Simulation summary

r2SCAN run on PtCo2Cu3 (Pm) finished: net magnetic moment μ = 0.65 μ_B/atom
r²SCAN+D3(BJ) run on Cu2HgSiS3Se (Cm), (010) facet, 11.6 Å thin film finished: EA = 4.72 eV
PBEsol run on La2Pt6Pd2P (Cm) finished: density of electronic states g(E) within roughly 0.4 eV on either side of the Fermi level = 0.460 states/eV per atom
PBEsol run on Al2AsBi (I-42d), (110) surface, 8.5 Å film finished: E_vac − E_VBM = 4.82 eV
LAK run on Ba2Ta15O32 (R-3) (remark: doubtful: it includes the strain energy of another functional's geometry) finished: ΔEf = -3.11 eV atom⁻¹
BLYP run on alpha-SnS (Pnma), Rh substituting for Sn, 1 in 16 (remark: doubtful: it includes the strain energy of another functional's geometry) finished: substitution energy E_sub = 1.81 eV
PBEsol run on InSnI3 (C2/m) finished: bulk modulus B0 = 13 GPa
PBEsol run on Ca2FeSbO6 (P21/c), Co substituting for Fe, 1 in 4 (remark: not the ground state; doubtful: the moment doesn't fit the electron count, so bands are partly filled on this k-mesh) finished: total magnetization of the cell = 18.55 μB, highest spin magnetic moment among all atomic sites = 3.844 μB
WC run on CsK2Au3C6 (C2/m) (remark: doubtful: it includes the strain energy of another functional's geometry) finished: ΔEf = 0.36 eV atom⁻¹
BEEF-vdW run on V2CuPtPd12 (I4/mmm) finished: density of electronic states g(E) within roughly 0.4 eV on either side of the Fermi level = 1.023 states/eV per atom
CAM-B3LYP run on BeHg2Te3 (P3m1), Hg-site Ag (site 2 of 4), doped with 6.25% silver (remark: doubtful) finished: total magnetization of the cell = 0.000 μB, highest spin magnetic moment among all atomic sites = 0.000 μB
r²SCAN+rVV10 run on ordered Sc0.5Al0.5N (P4/nmm), (101) facet, 11.5 Å thin film finished: calculated minimum direct band gap = 0.240 eV
r²SCAN+D4 run on Ga2Al4P3As3 (P3m1), Hg substituting for Al (site 4 of 4), 1 in 16 (remark: doubtful: the moment doesn't fit the electron count, so bands are partly filled on this k-mesh) finished: total magnetization of the cell = 0.556 μB, highest spin magnetic moment among all atomic sites = 0.085 μB
mBEEF run on KSrRhH6 (F-43m), (110) surface, 5.4 Å film finished: EA = 1.32 eV
PBEsol run on Sc2RhIn8 (P4/mmm), neutral native In interstitial, cell size N_atoms = 33 finished: density of electronic states g(E) within roughly 0.4 eV on either side of the Fermi level = 0.430 states/eV per atom
r²SCAN+rVV10 run on TaV3O10 (P-4m2), O-site N (next to 1 V), doped with 10% nitrogen finished: total magnetization of the cell = 1 μB, highest spin magnetic moment among all atomic sites = 0.582 μB
GAM run on V8Pt (I4/mmm), (101) surface, 11.4 Å film finished: vacuum work function = 3.62 eV
PBEsol run on BaEuTi2O5 (I4mm) finished: net magnetic moment μ = 0.75 μ_B/atom
HSE06 run on keatite (SiO2) (P43212), O-site Se (site 1 of 3), 1 out of 24 finished: substitution energy E_sub = 4.42 eV
HISS run on Ta3B2, thin (101)-oriented layer, with a thickness of about 9 Å finished: density of electronic states g(E) within roughly 0.2 eV on either side of the Fermi level = 0.315 states/eV per atom
PBEsol run on CoNi2Ga6 (P-3m1) finished: lowest optical-branch frequency at the BZ center (negative for an imaginary mode) = 55.11 cm^-1
r²SCAN+SOC run on Al3N2As (P63mc), Zn substituting for Al (next to 4 N), 1 in 24 (remark: doubtful: it includes the strain energy of another functional's geometry) finished: substitution energy E_sub = 0.64 eV
HSE06 run on Ag2SnSe2Te (Cmc21) finished: calculated energy gap = 0.81 eV
PBEsol run on epsilon-TaN (P-62m), Ta-site Li (6-fold site), 1 out of 18 finished: density of electronic states g(E) within roughly 0.4 eV on either side of the Fermi level = 0.169 states/eV per atom